When Th4OsRhTe2 (space group P2/m) is calculated with r2SCAN+rVV10, the computed band gap with spin-orbit coupling is 0.00 eV.
When tetragonal BaPd2GeSb (space group P4/nmm) is calculated with r²SCAN, the computed band gap with spin-orbit coupling is 0.00 eV.
When monoclinic yttrium platinum sulfide (Y6PtS5) (space group C2/m) is calculated with HSE, the computed band gap with spin-orbit coupling is 0.00 eV.
When orthorhombic ordered Ta0.5Nb0.5WB2 (space group Pmm2) is calculated with r²SCAN, the computed band gap with spin-orbit coupling is 0.00 eV.
We ran r²SCAN on orthorhombic strontium gold germanide (SrAuGe2) (space group Cmcm) and found that its computed band gap with spin-orbit coupling is 0.00 eV.
We ran r2SCAN+rVV10 on monoclinic barium yttrium telluride (Ba3Y4Te8) (space group C2/m) and found that its computed band gap with spin-orbit coupling is 0.00 eV.
We ran r2SCAN+U on monoclinic thallium manganese oxide (TlMn3O8) (space group C2/m) and found that its computed band gap with spin-orbit coupling is 0.00 eV.
We ran r²SCAN on tetragonal Hf-Ti-Ga compound HfTi2Ga4 (space group I4/mmm) and found that its computed band gap with spin-orbit coupling is 0.00 eV.